Simulation summary

* GaAs, doped with 10^19.3 cm⁻³ Be, grown at 750 °C with anion share 0.6: HSE (33% exact exchange) defect energies in mass action (remark: in holes, at the solubility limit) log10 of the doping limit in cm⁻³ 19.86
* WSe₂:Ti (N_Ti = 10^18 cm⁻³, T_growth = 1100 °C, anion share = 0.1): VASP (PBEsol with hybrid band edges) (remark: in holes, at the solubility limit) log10 of the doping limit in cm⁻³ 17.47